Simulation summary

Cd1 Na4 Tl3 (P-4m2); r²SCAN; mass per unit volume: 6.68 g/cm^3; ΔE vs. competing phases: -11 meV atom⁻¹; cohesive energy per atom: 1.63 eV atom⁻¹; DOS at E_F: 0.25 per eV per atom
As1 Cs1 Pb1 (P63mc); r²SCAN+rVV10; mass per unit volume: 6.19 g/cm^3; ΔE vs. competing phases: 20 meV atom⁻¹; cohesive energy per atom: 2.79 eV atom⁻¹
(1 0 0) Hg5 Na1 Pd3 surface (Amm2); r²SCAN; surface energy: 0.3 J m-2
MgCd(CN2)2 (R-3m), wavelength: 248, thickness: 2000, diameter: 50, bias: 3, gap: HSE06, bands: semilocal; AMSET (on r²SCAN's bands); μ_n (photodiode): 14.3 cm²/Vs; photodiode hole mobility μ_h: 5.5 cm²/Vs